adsorbed HfI$_4$ on bare Ir(111), non-dissociative adsorption, θ = 0.98 nm⁻² by r²SCAN+rVV10 (remark: this method missed its lab check; partly dissociated, with a bond stretched by over 18%; at best metastable, as a reacted form is lower in r2SCAN+rVV10) => electronic adsorption energy ΔE$_{ads}$, exothermic negative -4.25 eV
amorphous multicomponent oxide with In, Ga and Zn cations in a mole ratio of 3:2:1, In atom (neighbours O at 2.14, 2.15, 2.22 and 2.27 Å; H at 1.77 Å; nearest metal Ga at 2.98 Å; 1.77 Å from the defect) at an O vacancy holding one H (charge +1; as H on metal; the missing O was bonded to 2 In and 1 Zn; nearest metals In at 1.9 Å, Zn at 2.3 Å, In at 2.6 Å, Ga at 2.9 Å and Ga at 3.3 Å) by r²SCAN ΔSCF (remark: not checked against measurements; a learned potential made the glass; includes a lasting rearrangement of the glass; without the cell's charged background, about 0.2 eV higher per unit of positive charge) => In 3d core-level binding energy shift relative to the In average in the defect-free film 0.81 eV
GaAs (F-43m) at a substitutional Si doping level of 6.9×10²⁰ cm⁻³ (As-site dopant fraction x = 3.12%), neutral dopants in a periodic supercell, undoped r2SCAN lattice parameters, without SOC by HSE06 on r²SCAN geometries (remark: this method missed its lab check) => calculated band gap change of the undoped host at the same hole concentration in a jellium background -0.017 eV, absorption-edge blueshift for the pristine host with as many holes and a uniform compensating background 0.424 eV, m*$_h$,opt of the undoped host at matched carrier density with jellium compensation 0.401 m0, unscreened plasma energy of the pristine host with as many holes and a uniform compensating background charge 1.54 eV
the gas-phase reaction SeH(OiPr) → SeH(OH) + propene by r²SCAN-D4//PBE0-D3(BJ) (remark: not checked against measurements) => reaction enthalpy ΔH$_r$ at T = 298 K 77.3 kJ/mol
Ru(0001), with a full layer of H in fcc hollows, N atom (in NH3; bonded to 3 H, and to Ru of the surface) of reacted NH2 (turned into NH3 (with H from the slab, on Ru)), coverage 0.99 per nm² by r²SCAN+rVV10 (remark: other products may be lower) => N–H bond length 1.02 Å, N–Ru bond length to the surface 2.26 Å, height relative to the topmost heavy atom of the surface before adsorption 2.3 Å
CFCO adsorbed on the Rh(211) surface by rev-vdW-DF2 => shortest interfacial O–Rh bond, adsorbate O to surface Rh 2.07 Å, shortest interfacial C–Rh bond, adsorbate C to surface Rh 2.02 Å, r(O–C) within the adsorbate 1.28 Å, d_C–C of the adsorbed species 1.46 Å, r(C–F) within the adsorbate 1.36 Å
reaction Si$_3$H$_8$* + Cl* → SiH$_3$SiH$_2$SiH$_2$* + HCl* on Si-terminated NbSi$_2$(10$\bar{1}$2) by rev-vdW-DF2 (remark: a lower path, on which other bonds change too, may exist) => breaking Si-H bond distance at the TS 2.34 Å, H-Cl bond length in the transition state (forming bond) 1.60 Å, rigid-slab imaginary frequency at the first-order saddle point, given as a positive number 870 1/cm, q$_{ads}$(TS), net Bader charge -0.81 e, ΔZPE‡ (forward) -0.06 eV
AlN(10-10), with one NH2 on each top Al and one H on each top N, band of the rock of NH2 bonded to Al (mixed with the Al-N stretch of NH2 bonded to Al; 4 modes per cell) at the reacting site before the step N-H* + Hf(NMe2)4 → N-Hf(NMe2)3* + HNMe2, 0.9 nm² cell by PBEsol (remark: not checked against measurements; less sure, as it couples to atoms that were held) => out-of-plane IR intensity per cell 57 km/mol
the gas-phase dissociative electron attachment e⁻ + IrF3Cl → IrF2Cl⁻ + F by r²SCAN-D4//ωB97X-D3(BJ) (remark: not checked against measurements; a ground state's spin is unsure) => thermodynamic threshold energy at 0 K 1.12 eV
HCl on the Ru/Si-terminated CsCl-type RuSi(110) surface by optB88-vdW//rev-vdW-DF2 (remark: the same calculation in rev-vdW-DF2 missed its lab check) => adsorbate binding energy (negative = attractive) -0.25 eV
a free-standing (001) film of 6 cation layers cut from antipolar orthorhombic (Pbca) ZrO2, indexed on a 10.1 × 5.3 × 5.1 Å cell, with 2 H2O taken up on each face per 53 Å² cell by one-shot HSE06 on r²SCAN+rVV10 orbitals and geometries (remark: not checked against measurements; sensitive to the arrangement of H; the k-mesh can miss a band edge) => E$_{vac}$ − E$_{CBM}$(bulk) averaged over both faces 1.63 eV
free pair of neutral lanthanum and tungsten atoms, lowest state found, impact parameter b = 0, vs. E$_{cm}$ by scalar-relativistic Hartree-Fock (remark: not checked against measurements; lacks spin-orbit coupling, which matters here) => r$_{min}$ at 3 eV 2.065 Å, r$_{min}$ at 10 eV 1.788 Å, r$_{min}$ at 30 eV 1.546 Å, r$_{min}$ at 100 eV 1.268 Å, r$_{min}$ at 300 eV 1.016 Å
single Sb adatom on Si(111), with one CH3 on each top Si atom, unreacted with the surface by PBEsol (remark: the same calculation in r2SCAN+rVV10 missed its lab check) => energy gain on adsorption of an isolated atom, E(slab) + E(free atom) − E(adatom/slab) 0.05 eV
F occupying the oxygen site in amorphous 5:1:6 In-Ga-Zn oxide, at an O site originally bonded to Zn at 1.97 Å, In at 2.05 Å, In at 2.12 Å, Zn at 2.33 Å, Fermi level at the conduction band minimum, against ½F2 and ½O2 by HSE06 (relaxed in HSE06) (remark: a learned potential made the glass; not checked against measurements; one site in one model; includes a lasting rearrangement of the glass) => energy required to form the defect in charge state -1 1.23 eV
gaseous Ga(acac)2, name: bis(acetylacetonato)gallium by ωB97M-V//ωB97X-D3(BJ) => C 2p character of the orbital vacated on vertical ionization 69 %, O 2p character of the orbital vacated on vertical ionization 18 %, H 1s character of the orbital vacated on vertical ionization 9 %, rms radius of the hole orbital for vertical ionization 2.0 Å
amorphous oxide of Ga and Zn in the atomic ratio 1:1, O atom (neighbours Ga at 1.83 Å (which has 4 O), Ga at 1.91 Å (3 O), Zn at 1.95 Å (4 O); 2.62 Å from the defect) at interstitial H (charge -1; as H on metal; nearest metals Ga at 1.6 Å, Zn at 2.4 Å, Ga at 3.0 Å, Ga at 3.2 Å and Zn at 3.3 Å) by LAK on r²SCAN geometries (remark: such values missed their lab check; a learned potential made the glass; usually not the lowest form at this charge) => C_Q(¹⁷O) -4.28 MHz, electric-field-gradient (EFG) asymmetry η 0.85
gaseous IrF(NH2), name: amidofluoroiridium by ωB97M-V//ωB97X-D3(BJ) (remark: a ground state's spin is unsure) => ΔE for cation relaxation from the neutral equilibrium structure -0.05 eV
α-quartz O$_2$Si, arsenic atom occupying a silicon lattice site complexed with interstitial oxygen, charge 0, spin 1/2, about C1 symmetry, nucleus: O with 1 Si at 1.62 Å and 1 As at 1.78 Å, 2.2 Å from the atom with the most spin by PBEsol on HSE06 geometries => ¹⁷O isotropic hyperfine coupling constant -9.98 MHz, ¹⁷O anisotropic HFCC A$_{aniso}$ (A∥ = A$_{iso}$ + 2A_aniso) -37.9 MHz, oxygen-17 quadrupole coupling constant (QCC) -5.52 MHz, Voronoi atomic spin population ρ 0.218 electrons
gas-phase reaction SiH3N(C(CH3)(NCH3))(CH3) → CH3NC(CH3)NCH2 + SiH4 by r²SCAN-D4//PBE0-D3(BJ) (remark: not checked against measurements) => reaction enthalpy Δ$_r$H at T = 298 K 175.5 kJ/mol
HfF$_4$(100) plus one HfF$_4$ unit, reaction Hf(hfac)* + 3 F* → HfF3(hfac)(g) at the added Hf atom (originally bonded to 6 F), cell area 1.52 nm² by ωB97M-V//r²SCAN+rVV10 (remark: not checked against measurements) => desorption energy of the volatile etch product 2.71 eV
hydrogenated amorphous silicon carbide (SiC:H) with 42% H (modelled as Si40C44H60), reaction Si-Si + HCl → Si-Cl + H-Si of one molecule with one Si-Si bond, at one 2.49 Å bond picked for a low product, with the attacked Si bonded to 1 H, 2 C and 1 Si, and the leaving Si to 3 C and 1 Si at angles of 98°, 107° and 135° to the bond by transition-state theory on r²SCAN+rVV10 (remark: not checked against measurements; the glass is a bond-switching model; the highest of 3 saddles; no tunnelling or back reaction) => log10 prefactor (s⁻¹, incl. ZPE term, 25 °C) 14.1, log10 rate coefficient (s⁻¹, molecule already at the bond, 400 °C) -0.7, log10 of the reaction rate per bond in s⁻¹ at 400 °C, in equilibrium with the gas at 1 bar -10.8, log10 prefactor (s⁻¹, incl. ZPE term, 400 °C) 13.4, log10 rate coefficient (s⁻¹, molecule already at the bond, 900 °C) 5.1, log10 of the reaction rate per bond in s⁻¹ at 900 °C, in equilibrium with the gas at 1 bar -3.8
bare RuAl (110) substrate, C atom (in C3H9OSi; bonded to 3 H and Si; one of 3 alike) of reacted SiMe3(OMe) (split into C3H9OSi (on Al and Ru) and CH3 (on Al and Ru)), at a coverage of 1.00/nm² by r²SCAN ΔSCF on r²SCAN+rVV10 geometries (remark: not checked against measurements; other products may be lower; the hole is probably overscreened in this small cell) => core-level C 1s binding-energy shift (relative to C bonded to 3 H and Si in gaseous SiMe3(OMe), after adding the adsorbate-free surface's work function) -0.81 eV, final-state (screening) part of the C 1s shift (relative to C bonded to 3 H and Si in gaseous SiMe3(OMe), after adding the adsorbate-free surface's work function) -1.77 eV
gas-phase reaction Ir(allyl)(C2H4)2 → Ir(allyl)(C2H4) + C2H4 by r²SCAN-D4//PBE0-D3(BJ) (remark: not checked against measurements) => BDE_298 160.4 kJ/mol
a-HfO$_2$ with an OH site density of 6.7 sites/nm², reaction O-H* + HfCl4 → O-HfCl3* + HCl at a full inhibitor layer of methanesulfonic acid (bound by MeSO3H + OH* → CH3SO3* + H2O; 4.2 per nm²), less one molecule per cell,, A = 1.19 nm², P = 10 Pa by transition-state theory on r²SCAN+rVV10 (remark: not checked against measurements; one patch of a glass that a learned potential made; the reference layer relaxed to a lower form; with estimated vibrations) => Arrhenius activation energy of the reaction from the adsorbed state at 250 °C 0.77 eV, log10 A (s⁻¹), reaction from the adsorbed state, 250 °C 13.1, log k (base 10, k in s⁻¹) for the surface reaction from the adsorbed state at 250 °C 5.7, log10 of the reaction probability at 250 °C -0.4